DFT results

[DFT (r2SCAN)] hexagonal La₂O₃, N dopant on an O site adjacent to a Si dopant on a La site (NO–SiLa), charge +2, at a 4-fold site of O, C1 symmetry, atom: the defect's N, with 1 O, 1 Si and 3 La as neighbours: Einstein frequency along the stiffest axis (all other atoms fixed) = 732 cm^-1, single-atom vibrational frequency along the axis of intermediate stiffness with all other atoms frozen = 530 cm^-1, Einstein wavenumber along the softest principal axis (all other atoms fixed) = 271 cm^-1